Simulation summary

## tetragonal P42/nmc Hf$_{0.5}$Zr$_{0.5}$O$_{2}$ with La and Mo substituting 12.5% and 6.25% of the cations, respectively, cell and ions relaxed to zero stress, single Hf$_{13}$Zr$_{13}$La$_{4}$Mo$_{2}$O$_{64}$ SQS cell
r²SCAN+rVV10 results
remark: the tetragonal cell is distorted, and is tetragonal only on average
mean Bader charge of La: 2.16 e
mean Bader charge of Hf: 2.72 e
mean Bader charge of Zr: 2.69 e
mean Bader charge of Mo: 2.84 e
mean Bader charge of O: -1.32 e

## La/Nb co-substituted Pca2₁ ZrO$_{2}$ (La on 6.25% of cation sites, Nb on 6.25% of cation sites), coherent with the (001) plane of the polar phase at +2% biaxial strain, in its own most stable orientation, one SQS supercell (Zr$_{28}$La$_{2}$Nb$_{2}$O$_{64}$)
r²SCAN+rVV10 results
mean Bader charge of La: 2.16 e
mean Bader charge of Zr: 2.69 e
mean Bader charge of Nb: 2.86 e
mean Bader charge of O: -1.33 e